DFT results

MnBO3 [No. 15], neutral vacant manganese site (VMn), Mn-rich chemical potentials / r²SCAN+U / E_form 7.27 eV